DFT results

orthorhombic Y2TiO5 (Pnma) / the Bethe-Salpeter equation for an X-ray absorption spectrum (on r2SCAN's bands) / cross-section at the first peak of the O K edge by the Bethe-Salpeter equation: 2.16 Mb